With MACE-MPA-0 (machine-learned potential), we obtain for tetragonal YFeGa (space group P4/nmm, #129) a ΔHf of -0.34 eV atom⁻¹.
Calculations on CH4 (space group I-43m) with rev-vdW-DF2 yield a ΔHf of -0.22 eV atom⁻¹.
Calculations on tetragonal Fe₃Co₄Ge (space group P4/mmm, #123) with LAK yield a ΔHf of -0.24 eV atom⁻¹.
Calculations on SrSiNbVO8 (space group P3) with HSE06 (remark: doubtful: it includes the strain energy of another functional's geometry) yield a ΔHf of -2.76 eV atom⁻¹.
Calculations on orthorhombic Au₆Cu₂Zn (space group Fmmm, #69) with optB88-vdW yield a ΔHf of -0.09 eV atom⁻¹.
Calculations on monoclinic YScAlIn₃Te₆ (space group C2, #5) (ordering with C2 symmetry, 47% of pairs unlike) with r²SCAN yield a ΔHf of -0.80 eV atom⁻¹.
With HSE06, we obtain for monoclinic LaSc₃As₄Se₄ (space group Pm, #6) a ΔHf of -1.44 eV atom⁻¹.
Calculations on Cs3H2F (space group Cmcm) with r²SCAN yield a ΔHf of -1.13 eV atom⁻¹.
With PET-OMat-S (machine-learned potential), we obtain for cubic SrPtSn (space group P2₁3, #198) a ΔHf of -0.79 eV atom⁻¹.
Calculations on hexagonal Nb₄B₂SnSe (space group P6̄m2, #187) with r²SCAN yield a ΔHf of -0.67 eV atom⁻¹.
With vdW-DF-cx, we obtain for tetragonal CaPbTe₂ (space group P4/mmm, #123) a ΔHf of -1.09 eV atom⁻¹.
With RPA@r2SCAN, we obtain for tetragonal SrMgTi₂N₄ (space group P4mm, #99) a ΔHf of -1.22 eV atom⁻¹.
Calculations on rhombohedral W₂Co₃Cu (space group R3̄m, #166) with AM05 (remark: doubtful: it includes the strain energy of another functional's geometry) yield a ΔHf of 0.15 eV atom⁻¹.
With PET-OMat-S (machine-learned potential), we obtain for rhombohedral ZrNbFe₃Co (space group R3m, #160) a ΔHf of -0.21 eV atom⁻¹.
Calculations on tetragonal MgGe₂ (space group I4/mmm, #139) with r²SCAN yield a ΔHf of 0.16 eV atom⁻¹.
With r²SCAN, we obtain for tetragonal MgLi₂SnS₄ (space group P4̄2m, #111) a ΔHf of -1.23 eV atom⁻¹.
Calculations on orthorhombic Mg₄La₄BiAs₃O₂ (space group Amm2, #38) with r2SCAN+D3(BJ)-ATM yield a ΔHf of -1.64 eV atom⁻¹.
With r2SCAN+rVV10, we obtain for GeTe2 (space group P63mc) a ΔHf of 0.07 eV atom⁻¹.
Calculations on TiNbMn4 (space group F-43m) with MACE-MPA-0 (machine-learned potential) yield a ΔHf of -0.27 eV atom⁻¹.
Calculations on monoclinic LaZnGa (space group C2/m, #12) with PET-OMat-S (machine-learned potential) yield a ΔHf of -0.56 eV atom⁻¹.
With r²SCAN, we obtain for NaSnBi (space group P63mc) a ΔHf of -0.23 eV atom⁻¹.
With r²SCAN, we obtain for Ga2Al4Sb3As3 (space group P3m1) a ΔHf of -0.37 eV atom⁻¹.
Calculations on orthorhombic InGa₄P₂Bi₃ (space group Imm2, #44) with PET-MAD-S 1.6 (machine-learned potential) yield a ΔHf of -0.12 eV atom⁻¹.
Calculations on rhombohedral MnRuCoGa (space group R3m, #160) with GGA-PBEsol (remark: doubtful) yield a ΔHf of -0.19 eV atom⁻¹.
Calculations on tetragonal Mg₂ZrAg (space group I4/mmm, #139) with PET-OMat-S (machine-learned potential) yield a ΔHf of -0.05 eV atom⁻¹.
Calculations on 1T-SnSe2 (space group P-3m1) with HSE06+D3(BJ) yield a ΔHf of -0.45 eV atom⁻¹. In the lab, it shows a formation enthalpy of -124.7 kJ/mol (298 K).
With MACE-MPA-0 (machine-learned potential), we obtain for trigonal Al₄Pb (space group P3̄m1, #164) a ΔHf of 0.21 eV atom⁻¹.
Calculations on monoclinic Ag₂Cu₂CrTe₄ (space group C2/m, #12) with PET-OMat-S (machine-learned potential) yield a ΔHf of -0.04 eV atom⁻¹.
With r²SCAN, we obtain for monoclinic Rh₃AgCu₄ (space group Cm, #8) a ΔHf of 0.13 eV atom⁻¹.
With GGA-PBEsol, we obtain for triclinic Ru₂Rh₄Ni₅ (space group P1̄, #2) a ΔHf of 0.07 eV atom⁻¹.
With GGA-PBEsol, we obtain for tetragonal Y₄CGe₂ (space group I4/mmm, #139) a ΔHf of -0.72 eV atom⁻¹.
Calculations on hexagonal CaPt₆B₂ (space group P6/mmm, #191) with GGA-PBEsol yield a ΔHf of -0.54 eV atom⁻¹.